First-principles data

According to DFT-r2SCAN, rhombohedral CaGa2P2 in #166 has a m* of holes parallel to the (001) plane of 0.37 m0 and a hole effective mass along [001] of 0.092 m0. According to r2SCAN+U, orthorhombic BaMnO(BO3) in #62 has an effective mass of holes in the b direction of 1.3 m0, a hole effective mass along [001] of 1.4 m0 and a mh* (∥ a) of 4.0 m0. According to r2SCAN+rVV10, monoclinic Cs2NpSe3 in #12 has an effective mass of holes in the b direction of 2.7 m0, a hole eff. mass (3° from a) of 5.6 m0 and a hole effective mass at 3 degrees from the direction perpendicular to the ab plane of 31 m0. At the r2SCAN+U level, triclinic FeSc2VO6 in #1 shows a hole effective mass at 6° from the normal to the ac plane of 5.3 m0 and a hole effective mass at 5° from [10−1] of 31 m0. At the DFT-r2SCAN level, monoclinic BaMo2TeO9 in #4 shows an effective mass of holes in the b direction of 4.0 m0, a mh* (∥ a) of 6.3 m0 and a hole effective mass along [001] of 44 m0. According to DFT-r2SCAN, monoclinic KCu3P3O8F6 in #15 has a hole effective mass along [001] of 2.8 m0. At the r2SCAN+rVV10 level, CsKSiTeS2 in C2/m shows a hole effective mass at 12 degrees from the direction perpendicular to the ab plane of 1.0 m0, an effective mass of holes in the b direction of 1.3 m0 and a hole eff. mass (12° from a) of 2.3 m0. At the DFT-r2SCAN level, trigonal MgSnF6 in #149 shows a m* of holes parallel to the (001) plane of 8.6 m0 and a hole effective mass along [001] of 13 m0. At the DFT-r2SCAN level, rhombohedral Li2NpMoO6 in #146 shows a hole effective mass along [001] of 30 m0. According to r2SCAN+rVV10, LiNO3·3H2O in Cmcm has an effective mass of holes in the b direction of 8.7 m0, a hole effective mass along [001] of 21 m0 and a mh* (∥ a) of 32 m0. At the r2SCAN+rVV10 level, monoclinic PmPaSe4 in #12 shows a hole effective mass at 8° from [10−1] of 0.39 m0, an effective mass of holes in the b direction of 0.57 m0 and a hole effective mass at 28 degrees from the direction perpendicular to the ab plane of 1.6 m0. According to DFT-r2SCAN, rhombohedral Li4NdHo3Se8 in #166 has a m* of holes parallel to the (001) plane of 1.9 m0 and a hole effective mass along [001] of 0.35 m0.